First-principles data

compound & space group & case & method & remark & E$_{form}$ [eV] \\
\hline
trigonal AlSb$_2$BiTe$_5$ & P3m1 & neutral Te vacancy (site 3 of 5), 36-atom cell, from the pure elements & DFT-LDA & doubtful: it includes the strain energy of another functional's geometry & 1.78 \\
rhombohedral MgGeSSe & R3m & neutral Ge vacancy, 28-atom cell, from the pure elements & PET-OMat-S (machine-learned potential) & - & 0.66 \\
TaW2Mo2N5 & P-6m2 & neutral N vacancy (next to 6 W), 40-atom cell, from the pure elements & DFT (r2SCAN) & - & -0.09 \\
rhombohedral Sb & R-3m & neutral N interstitial, 32-atom cell, from the pure elements & vdW-DF-C09 & doubtful: it includes the strain energy of another functional's geometry & 1.95 \\